{"compound": "single Sn atom on freestanding graphene containing a 21.8° tilt grain boundary composed of 5-7 rings", "method": "RPBE on r2SCAN+rVV10 geometries", "remark": "not checked against measurements", "through-plane migration barrier across the sheet from the landing site [eV]": 7.33}
{"compound": "aqueous oxidation of the Si-Si bond of Si(SiH3)(OH)2-SiH3 (a cluster model of silicon) by H2O2 with H3O⁺", "system": "3 further explicit waters, etchant at 1 mol/L, its parts already together, multistep oxidation", "method": "r2SCAN-D4/SMD//B3LYP-D4", "remark": "this method missed its lab check; the change with temperature is unreliable", "log10 k (Eyring, per bond, k in s⁻¹, 80 °C, 1 M preassociated etchant)": 3.8}
{"compound": "reaction H2* → 2 H* on Al/Ni-terminated NiAl(110) precovered with 8.5 O per nm²", "system": "0.94 nm² cell", "method": "harmonic transition-state theory on RPBE//rev-vdW-DF2", "decadic logarithm of the forward rate coefficient in s⁻¹ at 200 °C": 5.8, "decadic logarithm of the forward rate coefficient in s⁻¹ at 300 °C": 6.6, "decadic logarithm of the forward rate coefficient in s⁻¹ at 400 °C": 7.2, "base-10 logarithm of the per-site reverse rate constant in s⁻¹ at 300 °C and unit coverages": 12.5, "log10 γ (reaction probability per gas-phase collision with the surface, no blocking by the layer, 300 °C)": -6.5}
{"compound": "bare W(110) versus amorphous Si3N4 with surface densities of 4.3 nm⁻² NH2 and 4.3 nm⁻² NH", "system": "initial uptake of Mo(CO)6 after the inhibitor 1,3-dimethylimidazol-2-ylidene (100 Pa; a full layer wherever it stays), precursor at 10 Pa", "method": "transition-state theory on optB88-vdW//r2SCAN+rVV10 (no better than guessing on published processes)", "remark": "r2SCAN+rVV10 missed its lab check on sticking probabilities; first steps on ideal surfaces, not a film's selectivity; one patch of a glass that a learned potential made; the slab has a lower form; this approach missed its lab check on selectivity; uptake on W(110) is rough", "log10(R_W(110)/R_Si3N4) for uptake at 150 °C": 10.3, "log10(R_W(110)/R_Si3N4) for uptake at 250 °C": 8.6, "log10(R_W(110)/R_Si3N4) for uptake at 350 °C": 7.3}